First-principles data

Compound, System, Method, Remark, BE(C 1s) relative to E_vac of the surface prior to adsorption (single-line experimental calibration) [eV]
α-cristobalite SiO2(101) with 2.4 OSiMe3 and 2.4 OH per nm², "C atom (in a molecule with no bond to the surface; bonded to N and 3 C; one of 2 alike) of intact adsorbed Mo(NtBu)2(NMe2)2, coverage 0.61 per nm²", HSE06 ΔSCF on r2SCAN+rVV10 geometries, "its lab check passed, but had no case like this; one of several forms of this termination", 290.40
am-Al2O3 with a surface OH concentration of 7.2 per nm², "C atom (bonded to 3 H and O) of intact adsorbed Hf(MeCp)2Me(OMe), coverage 0.45 per nm²", PBEsol ΔSCF on r2SCAN+rVV10 geometries, "its lab check passed, but had no case like this; one small patch, and a learned potential made the glass; the surface is metastable, as it has a lower form; a bond of the surface opens", 291.33
F-terminated monoclinic HfO2(001) (7.6 bridging F/nm²), "C atom (bonded to 2 O) of intact adsorbed CO2, coverage 0.95 per nm²", HSE06 ΔSCF on r2SCAN+rVV10 geometries, "its lab check passed, but had no case like this; one of several forms of this termination; the surface is metastable, as it has a lower form; less sure, as electrons probably drifted into a level that the hole pulls down", 297.62